Computed values

trifluoroacetylacetone (enol) adsorbed on amorphous HfO2 with 6.7 OH per nm², molecular adsorption, coverage 0.84 nm⁻² by r2SCAN+rVV10 (remark: one small patch, and a learned potential made the glass; at best metastable, as a reacted form is lower in r2SCAN+rVV10) -> shortest bond from adsorbate O to surface Hf 2.25 Å, shortest hydrogen bond (O-H···O, from the adsorbate's H to the acceptor) 1.63 Å, largest change in C-C bond length on adsorption 0.012 Å